Q: What does r2SCAN+rVV10 give for the reaction Si-H + HF → Si-F + H2 of one molecule with one Si-H bond in hydrogenated amorphous silicon nitride (SiN:H) with 20% H (modelled as Si44N62H26) (at one 1.49 Å bond picked as typical, with the attacked Si bonded to 1 H and 3 N, and the leaving H to 1 Si, at the transition state) (remark: the glass is a bond-switching model)?
A: The Bader charge of the attacked Si is 3.04 e, the Bader charge of the leaving H is -0.42 e, the Bader charge of the molecule's F is -0.79 e and the Bader charge of the transferred H is 0.36 e.

Q: What does r2SCAN+rVV10 give for the reaction Si-Si + HCl → Si-Cl + H-Si of one molecule with one Si-Si bond in amorphous Si₄₀C₄₄H₆₀ (SiC:H, [H] = 42 at.%) (at one 2.39 Å bond picked as typical, with the attacked Si bonded to 2 C and 2 Si, and the leaving Si to 1 H, 2 C and 1 Si at angles of 98°, 116° and 116° to the bond, before the molecule comes) (remark: the glass is a bond-switching model)?
A: The Bader charge of the attacked Si is 1.65 e and the Bader charge of the leaving Si is 2.00 e.

Task: estimate the r2SCAN+rVV10 result for the reaction Si-O + HF → Si-F + H-O of one molecule with one Si-O bond in amorphous-phase Si₄O₅N₂ (pre-reactive complex for attack on Si with 3 O and 1 N neighbours, at one 1.64 Å bond chosen for a low-lying transition state, the departing O joined to 2 Si at 94° to the bond) (remark: a learned potential made the glass).
Answer: Bader charge of the attacked Si 3.21 e, Bader charge of the leaving O -1.61 e, Bader charge of the molecule's F -0.80 e and Bader charge of the transferred H 0.76 e

Q: What does r2SCAN+rVV10 give for the reaction Si-N + NH3 → Si-NH2 + H-N of one molecule with one Si-N bond in a-SiBCN containing 8 at.% H (Si₂₈B₂₄N₅₄C₈H₁₀ cell) (at one 1.71 Å bond picked for a low transition state, with the attacked Si bonded to 2 N and 1 C, and the leaving N to 3 Si at angles of 112° and 114° to the bond, before the molecule comes) (remark: the glass is a bond-switching model)?
A: The Bader charge of the attacked Si is 2.78 e and the Bader charge of the leaving N is -2.30 e.

Task: estimate the r2SCAN+rVV10 result for the reaction Si-O + HF → Si-F + H-O of one molecule with one Si-O bond in amorphous-phase SiO₂ (after reaction at a typical 1.62 Å bond between the Si under attack (4 O neighbors) and the leaving O (2 Si neighbors, bond angle 128°)) (remark: a learned potential made the glass).
Answer: Bader charge of the attacked Si 3.27 e, Bader charge of the leaving O -1.47 e, Bader charge of the molecule's F -0.85 e and Bader charge of the transferred H 0.66 e

Q: What does r2SCAN+rVV10 give for the reaction Si-C + NH3 → Si-NH2 + H-C of one molecule with one Si-C bond in amorphous SiCN:H with a hydrogen content of 39 at.% (simulation cell Si₃₆N₂₂C₂₈H₅₄) (TS for breaking one 1.96 Å Si-C bond singled out for low TS energy, attacked Si center bearing 1 N and 3 C, outgoing C attached to 1 H and 3 Si with its other bonds 102°, 111° and 121° from the one that breaks) (remark: the glass is a bond-switching model)?
A: The Bader charge of the attacked Si is 2.88 e, the Bader charge of the leaving C is -1.94 e, the Bader charge of the molecule's N is -1.48 e and the Bader charge of the transferred H is 0.51 e.

Task: estimate the r2SCAN+rVV10 result for the reaction Si-CH3 + NH3 → Si-NH2 + CH4 of one molecule with one Si-CH3 bond in porous carbon-doped oxide (SiCOH) with a methyl-to-silicon ratio of 2:3 (Si₂₇C₁₈O₄₅H₅₄ supercell) (activated complex formed at one 1.83 Å bond taken as typical, where the attacked silicon bonds to 3 O and 1 C and the departing carbon to 3 H and 1 Si, making angles of 110°, 110° and 112° with the bond) (remark: the glass is a bond-switching model).
Answer: Bader charge of the attacked Si 3.19 e, Bader charge of the leaving C -0.56 e, Bader charge of the molecule's N -1.50 e and Bader charge of the transferred H 0.45 e

Q: What does r2SCAN+rVV10 give for the reaction Si-O + HCl → Si-Cl + H-O of one molecule with one Si-O bond in hydrogen-free a-SiOC containing 9 at.% carbon (Si₄₂C₁₀O₆₄ cell) (once the molecule has reacted with one 1.7 Å bond chosen for a low TS, where the attacked Si had bonds to 3 O and 1 C, and the leaving O to 2 Si with a bond angle of 125°) (remark: the glass is a bond-switching model)?
A: The Bader charge of the attacked Si is 3.07 e, the Bader charge of the leaving O is -1.47 e, the Bader charge of the molecule's Cl is -0.75 e and the Bader charge of the transferred H is 0.67 e.

Q: What does r2SCAN+rVV10 give for the reaction Si-OH + NH3 → Si-NH2 + H2O of one molecule with one Si-OH bond in amorphous SiO₂ containing one OH for every six silicon atoms (simulated as Si₃₆O₇₅H₆) (at one 1.61 Å bond picked as typical, with the attacked Si bonded to 4 O, and the leaving O to 1 H and 1 Si at an angle of 123° to the bond, with the molecule beside it, before it reacts) (remark: the glass is a bond-switching model)?
A: The Bader charge of the attacked Si is 3.26 e, the Bader charge of the leaving O is -1.46 e, the Bader charge of the molecule's N is -1.20 e and the Bader charge of the transferred H is 0.40 e.

Task: estimate the r2SCAN+rVV10 result for the reaction Si-C + NH3 → Si-NH2 + H-C of one molecule with one Si-C bond in organosilicate glass (SiCOH) with 25% of its bridges as Si-CH₂-Si (Si₃₂C₁₆O₄₈H₃₂ model) (pre-reactive complex, single site picked for low TS energy, d(Si–C) = 1.88 Å, attacked Si coordination 1 O + 3 C, leaving C coordination 2 H + 2 Si, angles to the bond at C = 103°, 112°, 120°) (remark: the glass is a bond-switching model).
Answer: Bader charge of the attacked Si 2.95 e, Bader charge of the leaving C -1.33 e, Bader charge of the molecule's N -1.39 e and Bader charge of the transferred H 0.47 e

Q: What does r2SCAN+rVV10 give for the reaction Si-N + H2 → Si-H + H-N of one molecule with one Si-N bond in amorphous SiOCN with 11% H (modelled as Si40O40N18C10H14) (at one 1.73 Å bond picked as typical, with the attacked Si bonded to 2 O, 1 N and 1 C, and the leaving N to 3 Si at angles of 116° and 118° to the bond, before the molecule comes) (remark: the glass is a bond-switching model)?
A: The Bader charge of the attacked Si is 3.09 e and the Bader charge of the leaving N is -2.32 e.

Task: estimate the r2SCAN+rVV10 result for the reaction Si-C + NH3 → Si-NH2 + H-C of one molecule with one Si-C bond in amorphous SiCN:H with a hydrogen content of 21 at.% (simulation cell Si₄₆N₃₂C₂₆H₂₈) (product geometry after breaking one typical 1.88 Å bond that joined the target Si (neighbors: 2 N, 2 C) to the leaving C (neighbors: 1 H, 3 Si, angles to this bond 109°, 114° and 116°)) (remark: the glass is a bond-switching model).
Answer: Bader charge of the attacked Si 3.02 e, Bader charge of the leaving C -1.41 e, Bader charge of the molecule's N -1.60 e and Bader charge of the transferred H 0.03 e

Q: What does r2SCAN+rVV10 give for the reaction Si-N + H2 → Si-H + H-N of one molecule with one Si-N bond in amorphous Si2N2O (at one 1.69 Å bond picked as typical, with the attacked Si bonded to 1 O and 3 N, and the leaving N to 3 Si at angles of 90° and 156° to the bond, before the molecule comes) (remark: a learned potential made the glass)?
A: The Bader charge of the attacked Si is 3.15 e and the Bader charge of the leaving N is -2.32 e.

Q: What does r2SCAN+rVV10 give for the reaction Si-O + NH3 → Si-NH2 + H-O of one molecule with one Si-O bond in phosphosilicate glass with one P to eight Si (modelled as Si32P4O74) (at one 1.65 Å bond picked for a low transition state, with the attacked Si bonded to 4 O, and the leaving O to 1 P and 1 Si at an angle of 153° to the bond, at the transition state) (remark: the glass is a bond-switching model; the highest of 2 saddles)?
A: The Bader charge of the attacked Si is 3.23 e, the Bader charge of the leaving O is -1.43 e, the Bader charge of the molecule's N is -1.68 e and the Bader charge of the transferred H is 0.66 e.

Q: What does r2SCAN+rVV10 give for the reaction Si-H + H2 → Si-H + H2 of one molecule with one Si-H bond in hydrogenated amorphous Si network (H₁₂Si₁₀₈) in which 10% of the atoms are H (at one 1.5 Å bond picked as typical, with the attacked Si bonded to H at 1.50, Si at 2.38, Si at 2.39 and Si at 2.41 Å, and the leaving H to 1 Si, at the transition state) (remark: a learned potential made the glass; other bonds change too)?
A: The Bader charge of the attacked Si is 0.66 e, the Bader charge of the leaving H is -0.32 e, the Bader charge of the molecule's attacking H is -0.48 e and the Bader charge of the transferred H is 0.05 e.

Task: estimate the r2SCAN+rVV10 result for the reaction Si-O + H2O → Si-OH + H-O of one molecule with one Si-O bond in fluorosilicate glass (SiOF) with 7% F (modelled as Si36F8O68) (at one 1.63 Å bond picked for a low transition state and for a low product, with the attacked Si bonded to 4 O, and the leaving O to 2 Si at an angle of 123° to the bond, with the molecule beside it, before it reacts) (remark: the glass is a bond-switching model).
Answer: Bader charge of the attacked Si 3.26 e, Bader charge of the leaving O -1.63 e, Bader charge of the molecule's O -1.30 e and Bader charge of the transferred H 0.65 e

Q: What does r2SCAN+rVV10 give for the reaction Si-O + H2O → Si-OH + H-O of one molecule with one Si-O bond in amorphous-phase Y₂Si₂O₇ (at one 1.7 Å bond picked for a low product, with the attacked Si bonded to 4 O, and the leaving O to 2 Si and 1 Y at angles of 128° and 139° to the bond, before the molecule comes) (remark: a learned potential made the glass)?
A: The Bader charge of the attacked Si is 3.22 e and the Bader charge of the leaving O is -1.65 e.

Q: What does r2SCAN+rVV10 give for the reaction Si-CH3 + HCl → Si-Cl + CH4 of one molecule with one Si-CH3 bond in methyl-terminated OSG (SiCOH) with Me/Si ≈ 0.33 (Si₃₀C₁₀O₅₅H₃₀ cell) (reactant state with the molecule at one bond selected as typical: 1.83 Å long, 3 O and 1 C on the attacked Si, 3 H and 1 Si on the outgoing C, whose other bonds lie at 110°, 110° and 112° to it) (remark: the glass is a bond-switching model)?
A: The Bader charge of the attacked Si is 3.14 e, the Bader charge of the leaving C is -0.78 e, the Bader charge of the molecule's Cl is -0.39 e and the Bader charge of the transferred H is 0.37 e.